First-principles data

Nb on Al's site in α-Al2O3 (R-3c) (charge +1, spin 1/2, about C1 symmetry, nucleus: O with 3 Al at 1.84 to 2.01 Å and 1 Nb at 1.99 Å, 1.99 Å from the atom with the most spin) was studied in r2SCAN on HSE06 geometries (remark: in a test radical the isotropic part was over 25% off the all-electron value), where its isotropic hyperfine interaction with the oxygen-17 nucleus equals -6.60 MHz and its ¹⁷O dipolar hyperfine coupling T (A∥ = a<sub>iso</sub> + 2T) equals -7.46 MHz.
Within HSE06, hafnium-site vanadium in monoclinic hafnium oxide (charge 0, spin 1/2, about C1 symmetry, nucleus: O with 1 V at 2.08 Å and 3 Hf at 2.15 to 2.25 Å, 2.08 Å from the atom with the most spin) is found to have an isotropic hyperfine interaction with the oxygen-17 nucleus of 2.93 MHz, a ¹⁷O dipolar hyperfine coupling T (A∥ = a<sub>iso</sub> + 2T) of 2.05 MHz, an eQV_zz/h at the ¹⁷O nucleus of -1.88 MHz, an EFG asymmetry parameter η of 0.64, a Voronoi spin population of the atom of -0.005 electrons and an integrated s spin density inside the atomic PAW sphere of -0.001 electrons.
The (V<sub>O</sub>–Sc<sub>Zr</sub>) defect complex in m-zirconia (charge +2, spin 1/2, on the O site with 3 Zr at a mean 2.09 Å, about C1 symmetry, nucleus: O with 1 Sc at 2.17 Å and 2 Zr at 2.22 to 2.36 Å, with the most spin) was studied in DD-PBE0 on HSE06 geometries, where its isotropic hyperfine interaction with the oxygen-17 nucleus equals -39.9 MHz, its ¹⁷O dipolar hyperfine coupling T (A∥ = a<sub>iso</sub> + 2T) equals -115 MHz, its eQV_zz/h at the ¹⁷O nucleus equals -12.9 MHz and its Voronoi spin population of the atom equals 0.759 electrons.